DFT results

When Fe2Ga2O5 [P-3m1] (spins ferromagnetic) is calculated with rVV10, the density of electronic states g(E) within roughly 0.4 eV on either side of the Fermi level is 0.416 states/eV per atom, the spin polarization ratio near the Fermi energy is -85.88 % and the maximum atom-resolved spin moment is 3.598 Bohr magnetons.